Computed values

Calculations on the aluminum germanide Al6Ge5 (R-3c, No. 167) with HSE yield a lattice thermal conductivity along a at 300 K by the Boltzmann equation in HSE06 of 6.07 W/(m K), a lattice thermal conductivity along b at 300 K by the Boltzmann equation in HSE06 of 6.07 W/(m K), a lattice thermal conductivity along c at 300 K by the Boltzmann equation in HSE06 of 7.03 W/(m K), a free path beyond which half of the heat is carried at 300 K by the Boltzmann equation in HSE06 of 197.4 nm, a mean lattice thermal conductivity with one isotope of each element at 300 K by the Boltzmann equation in HSE06 of 6.48 W/(m K) and a share of the heat-carrying phonons' scattering that is by four-phonon collisions in HSE06 at 300 K of 9 %.

With HSE, we obtain for monoclinic bismuth titanate a lattice thermal conductivity along a at 300 K by the Boltzmann equation in HSE06 of 0.94 W/(m K), a lattice thermal conductivity along b at 300 K by the Boltzmann equation in HSE06 of 1.43 W/(m K), a lattice thermal conductivity along c at 300 K by the Boltzmann equation in HSE06 of 1.43 W/(m K), a free path beyond which half of the heat is carried at 300 K by the Boltzmann equation in HSE06 of 1.5 nm, a mean lattice thermal conductivity with one isotope of each element at 300 K by the Boltzmann equation in HSE06 of 1.26 W/(m K) and a share of the heat-carrying phonons' scattering that is by four-phonon collisions at 300 K by the Boltzmann equation in HSE06 of 20.5 %.

Calculations on Na4Tl4Al6Si6O24BrF (P2) with HSE yield a lattice thermal conductivity along a at 300 K by the Boltzmann equation in HSE06 of 1.02 W/(m K), a lattice thermal conductivity along b at 300 K by the Boltzmann equation in HSE06 of 1.00 W/(m K), a lattice thermal conductivity along c at 300 K by the Boltzmann equation in HSE06 of 1.01 W/(m K), a free path beyond which half of the heat is carried at 300 K by the Boltzmann equation in HSE06 of 1.3 nm, a mean lattice thermal conductivity with one isotope of each element at 300 K by the Boltzmann equation in HSE06 of 1.01 W/(m K) and a share of the heat-carrying phonons' scattering that is by four-phonon collisions at 300 K by the Boltzmann equation in HSE06 of 18.5 %.

Calculations on samarium metaborate (C2/c, No. 15) with HSE yield a lattice thermal conductivity along a at 300 K by the Boltzmann equation in HSE06 of 4.96 W/(m K), a lattice thermal conductivity along b at 300 K by the Boltzmann equation in HSE06 of 1.93 W/(m K), a lattice thermal conductivity along c at 300 K by the Boltzmann equation in HSE06 of 2.37 W/(m K), a free path beyond which half of the heat is carried at 300 K by the Boltzmann equation in HSE06 of 4.1 nm, a mean lattice thermal conductivity with one isotope of each element at 300 K by the Boltzmann equation in HSE06 of 3.98 W/(m K) and a share of the heat-carrying phonons' scattering that is by four-phonon collisions at 300 K by the Boltzmann equation in HSE06 of 14.3 %.

Calculations on monoclinic GaAlO3 (C2/m) with HSE yield a lattice thermal conductivity along a at 300 K by the Boltzmann equation in HSE06 of 18.98 W/(m K), a lattice thermal conductivity along b at 300 K by the Boltzmann equation in HSE06 of 35.21 W/(m K), a lattice thermal conductivity along c at 300 K by the Boltzmann equation in HSE06 of 22.42 W/(m K), a free path beyond which half of the heat is carried at 300 K by the Boltzmann equation in HSE06 of 70.3 nm, a mean lattice thermal conductivity with one isotope of each element at 300 K by the Boltzmann equation in HSE06 of 25.98 W/(m K) and a share of the heat-carrying phonons' scattering that is by four-phonon collisions at 300 K by the Boltzmann equation in HSE06 of 3.2 %.

Calculations on the calcium copper platinum oxide CaCuPt2O6 (C2/m, No. 12) with HSE (remark: without scattering by spins) yield a lattice thermal conductivity along a at 300 K by the Boltzmann equation in HSE06 of 20.69 W/(m K), a lattice thermal conductivity along b at 300 K by the Boltzmann equation in HSE06 of 21.48 W/(m K), a lattice thermal conductivity along c at 300 K by the Boltzmann equation in HSE06 of 7.42 W/(m K), a mean lattice thermal conductivity with one isotope of each element at 300 K by the Boltzmann equation in HSE06 of 16.04 W/(m K) and a lattice thermal conductivity in its best direction at 300 K by the Boltzmann equation in HSE06 of 21.48 W/(m K).

With HSE, we obtain for InAl3As4 (P-43m) a lattice thermal conductivity along a at 300 K by the Boltzmann equation in HSE06 of 31.31 W/(m K), a lattice thermal conductivity along b at 300 K by the Boltzmann equation in HSE06 of 31.31 W/(m K), a lattice thermal conductivity along c at 300 K by the Boltzmann equation in HSE06 of 31.31 W/(m K), a free path beyond which half of the heat is carried at 300 K by the Boltzmann equation in HSE06 of 290.6 nm, a mean lattice thermal conductivity with one isotope of each element at 300 K by the Boltzmann equation in HSE06 of 31.40 W/(m K) and a share of the heat-carrying phonons' scattering that is by four-phonon collisions at 300 K by the Boltzmann equation in HSE06 of 12.0 %.